Formula  Symmetry  System  Method  Ionization potential [eV]
MgCdSi2P4  I-4  (110) surface, ending in P over MgSi, from the bulk band edges  HSE06  5.83
Tl$_2$CdGeTe$_4$ (100)  I-42m  outermost layer 2 Te, subsurface Tl$_2$CdGe, from the bulk band edges  HSE06  5.36
NH$_4$V(NH$_3$)O(PO$_4$)  P2$_1$  (10-1) face, outermost layer HO, subsurface N, from the bulk band edges  r2SCAN+U+rVV10  5.56
tetragonal yttrium pyrogermanate (001)  -  outermost layer half a layer of Y$_2$Ge$_2$O$_2$, subsurface O, from the bulk band edges  HSE06  7.26